Q: What does PBEsol give for ZnCdTe2 (P3m1, #156) (+0.75% uniaxial strain parallel to [11-20]) (remark: without LO-TO splitting)?
A: The maximum zone-center phonon frequency (no LO-TO splitting) is 175 cm⁻¹.

Task: estimate the PBEsol result for TaWHfC3 (P-3m1, #164) (at p = 15 GPa).
Answer: electronic DOS in a window of about ±0.4 eV centered on the Fermi energy 0.313 states/eV per atom

Q: What does LDA give for Cd3SeTe2 (P3m1, #156) (-1.2% uniaxial strain parallel to [0001])?
A: The softest optical mode frequency at q = 0 (negative if unstable) is 28.53 cm⁻¹.

Task: estimate the PBEsol+D3(BJ) result for a sheet of P.
Answer: ionization potential (IP) 4.8 eV